First-principles data

[r2SCAN+rVV10] CuZnTe2 (R3m, #160): Cu 3d contribution to N(EF) in states per eV per Cu atom = 0.40, Zn 3d contribution to N(EF) in states per eV per Zn atom = 0.018, Te 5s contribution to N(EF) in states per eV per Te atom = 0.009, Te 5p contribution to N(EF) in states per eV per Te atom = 0.63